| Formula | Symmetry | System | Method | Remark | γ_surf [J/m²] |
|---|---|---|---|---|---|
| SnNi₃ | Pmmn | (100) facet, non-spin-polarized | r²SCAN | - | 1.58 |
| In₃LaS₆ | P2₁/m | (101̄) facet | r2SCAN+rVV10 | - | 0.34 |
| RhV | Cmmm | (021) facet | r²SCAN | - | 2.58 |
| Sr2FeSbO6 | P21/c | (112) surface | r2SCAN+U | - | 1.38 |
| In₈NiMg₂ | P4/mmm | (113) facet, non-spin-polarized | r²SCAN | - | 0.47 |
| Pd₂BaLi₄ | P4₂/mnm | (210) facet | r²SCAN | - | 0.64 |
| Sr2MnRuO6 | I4/m | (110) surface | r²SCAN | - | 1.31 |
| Sb₂Te₃ (antimony telluride) | R3̄m | (011̄8) facet | LDA | - | 0.32 |
| BaGa(BO3)F2 | P-62c | (11-24) surface | r²SCAN | - | 0.88 |
| BiIn₂Sb | I4̄2d | (102) facet | r2SCAN+rVV10 | - | 0.49 |
| Ni₃Hf₂As₃ | Pnma | (100) facet, non-spin-polarized | r²SCAN | - | 1.55 |
| V₂B | I4/m | (103) facet | r²SCAN | - | 3.59 |
| ScDyS₃ | Pnma | (001) facet | r²SCAN | - | 0.87 |
| double perovskite YSr₂SbO₆ | - | (111̄) facet | r²SCAN | - | 1.24 |
| TeSO₅ | P1̄ | (101) facet | r²SCAN | - | 0.20 |
| Zr₂Sc₃Sb₃ | P6₃/mcm | (112̄2) facet | r2SCAN+rVV10 | - | 1.43 |
| Cd₅TeSe₄ | P3m1 | (101̄0) facet | r2SCAN+rVV10 | - | 0.39 |
| PbS (lead sulfide) | Pnma | (100) facet | r2SCAN+rVV10 | - | 0.27 |
| Sc₅SiTe₅ | C2/m | (010) facet | r²SCAN | - | 0.39 |
| SrPd2Ga2 | P4/nmm | (103) surface | r²SCAN | - | 0.93 |
| Hg₂Yb | P6/mmm | (112̄2) facet | r²SCAN | - | 0.75 |
| NaLaScSbO6 | Pc | (010) surface | r²SCAN | - | 1.35 |
| ZrBiO₄ | P1̄ | (011̄) facet | r2SCAN+rVV10 | - | 0.92 |
| skutterudite Sn3Ir2S3 | R-3 | (01-12) surface | r²SCAN | may be polar | 1.17 |
| Pb₃BaLi₂ | P6/mmm | (101̄0) facet | r²SCAN | - | 0.45 |
| Ag₆LiF₁₂ | R3̄ | (101̄0) facet | r²SCAN | - | 0.32 |
| SrZnSnSe4 | Fdd2 | (210) surface | r2SCAN+rVV10 | may be polar | 0.57 |
| beta′-molybdenum trioxide | P2₁/c | (101̄) facet | r²SCAN | perhaps lowered by a distortion | 0.50 |
| NiAg₂F₆ | P4₂/mnm | (110) facet | r²SCAN | - | 0.48 |
| Y2Ge2O7 | P21/c | (011) surface | r²SCAN | - | 1.17 |
| Rb₂Sb₄O₁₁ | C2/m | (001) facet | r²SCAN | - | 0.82 |
| ZrMo7 | P4/mmm | (201) surface | r²SCAN | - | 3.00 |